Simulation summary

An O atom (bonded to 1 H at 0.97 Å and 1 Hf at 1.93 Å with an angle of 124°; 1.4 Å into the amorphous HfO2 from the interface) in a stack of non-crystalline HfO2 on top of a single WS2 monolayer was studied in HSE06 on HSE06+D3(BJ) geometries (remark: one small model of the interface), where its ground-state intrinsic atomic orbital (IAO) charge on the oxygen atom equals -0.77 e.
the gas-phase dissociative electron attachment e⁻ + Ru(allyl)I(CO)3 → Ru(allyl)(CO)3 + I⁻ was studied in PBE0-D3(BJ)//ωB97X-D3(BJ) (remark: not checked against measurements), where its E_th (thermochemical, 0 K) equals -0.53 eV.
the reconstructed fluorinated (010) surface of β-Ga2O3, with F in terminal and bridging sites, following adsorption of 5.8 HF per nm² (1.37 nm² cell) was studied in HSE06//r²SCAN+rVV10 (remark: a rebuilt layer, which a real surface needn't reach), where its E_VBM − E_vac for the upper half of the slab equals -8.61 eV and its conduction band minimum of the slab's upper half relative to vacuum equals -3.99 eV.
Within HSE06 on r²SCAN geometries, the metal with the most spin at an O vacancy (charge +1) in a-In2O3 (remark: not checked against measurements; a learned potential made the glass; this method's Ga and In couplings were 30 to 70% too small in two measured radicals; the isotropic part lacks core polarization; such forms are almost never the stable ones; most sites may ionize in a larger cell) is found to have an isotropic ¹¹⁵In hyperfine coupling (mean over 6 sites where that is In) of 2656 MHz, an A_iso(¹¹⁵In) (min. of 6 sites where that metal is In) of 1871 MHz, a maximum isotropic ¹¹⁵In hyperfine coupling constant among 6 sites where that atom is In of 3754 MHz and a scatter (1σ) of the isotropic ¹¹⁵In hyperfine coupling (over 6 sites where that is In) of 810 MHz.
An O atom (in ClMoO2; bonded to Mo; one of 2 alike) of the adsorbed product of the step Si-H* + MoO2Cl2 → Si-MoO2Cl* + HCl on H/4H-SiC(0001) (1 ML, atop Si) (coverage 1.02 per nm²) was studied in r²SCAN on r²SCAN+rVV10 geometries (remark: the product may have lower forms; less sure, as electrons probably drifted into a level that the hole pulls down), where its QTAIM charge of O in the presence of the core hole, including the hole's charge equals -0.52 e and its Bader electron gain ΔN of the adsorbate in response to core ionization (overestimates the transferred charge) equals 0.45.
Within DD-RSH-CAM, As on Al's site in ScAl7N8 (Cm) (an ordered alloy, on the 2a site with 4 N neighbours at a mean 1.91 Å) (remark: a charge may not be stable) is found to have a transition level (2−/4−) above E_v of 5.72 eV and a transition level (2−/4−) below E_c of 0.29 eV.
Within binary-encounter-Bethe (BEB) theory on Hartree-Fock orbitals with an ωB97M-V threshold, gaseous LaMe3 (name: trimethyllanthanum) (remark: not checked against measurements; Hartree-Fock's electronic state may differ from DFT's) is found to have a maximum total electron-impact ionization cross section of 17.0 Å² and an electron energy at the peak of the ionisation cross section of 64 eV.
Within r²SCAN+rVV10, lone ruthenium atom on a free-standing one-layer 1H-WSe2 membrane with a small pore of two neighbouring missing Se columns (at the transition state for passing through) is found to have a deformation energy, E_def, of the 2D sheet of 2.86 eV.